Simulation summary

Compound  Symmetry  System  Method  Calculated E_gap [eV]  measured
Sr4SbAs3H4  Cm  -  r2SCAN meta-GGA  0.75  -
Au2HgSiSSe3  Cm  cell parameters taken from Ag2HgSiSSe3  HSE06 hybrid DFT  1.11  -
La4SnSe3  I4/mmm  ε_[100] = +1.6%, uniaxial  r2SCAN+SOC  0.00  -
HgZn2Te3  C222_1  -  PBEsol+D3(BJ)  0.37  -
Ac2YTl3Te6  C2/m  -  DFT (PBEsol)  0.79  -
cesium tantalate (CsTaO3)  R-3  -  HSE06 hybrid DFT  5.71  -
ordered Na0.5Li1.5Se  P-4m2  -  HSE06 hybrid DFT  3.91  -
In2AlSb3  Cm  -  HSE06 hybrid DFT  0.80  -
TiGeO4  I-4m2  +2% biaxial strain in the (001) plane, other dimensions held  DFT (PBEsol)  2.43  -
WPtCu  P4/nmm  under biaxial strain of -2% in the (110) plane  HISS+SOC  0.00  -
Ba2SrTi3O9  P3m1  -  DSH  4.69  -
ordered Ge0.3Si0.7  Imm2  ε_[010] = +1%, uniaxial  sX-LDA  0.60  Ge0.3Si0.7 (alloy, amorphous): optical gap 1.5 eV (film, hydrogenated (a-Si1-xGex:H))
TaRe2S5Se  P3m1  -  r2SCAN+SOC  0.00  -
LaYSiSe  R3m  cell parameters taken from LaYGeSe  HISS  0.00  -
Cu2SiS2Te  Imm2  -  GW (G0W0@r2SCAN)  1.18  -
LiYSeTe  R3m  -  HSE06 hybrid DFT  1.81  -